DFT results

Task: estimate the DFT (r2SCAN) result for N on O's site in amorphous InGaZnO4 of low density (5.24 g/cm³) (at an O site originally bonded to Zn at 2.02 Å, Zn at 2.04 Å, In at 2.22 Å, In at 2.23 Å) (remark: a learned potential made the glass; not checked against measurements, and a related check on crystals missed; a single hole may be bound too weakly; one site in one model; includes a lasting rearrangement of the glass).
Answer: effective electron–electron correlation energy U -0.12 eV

Q: What does DFT (r2SCAN) give for a vacant O site near the interface of SiO2 on 4H-SiC (0001) and (000-1) (0.7 Å into the amorphous SiO2 from interface 2, the C face, (000-1), of 4H-SiC against SiO2, at a site bonded to 1 C + 1 Si) (remark: one site in one model; the defect moves or rebonds away from this site; the same calculation in HSE06 missed its lab check)?
A: The effective U for charge state -1 is -0.59 eV.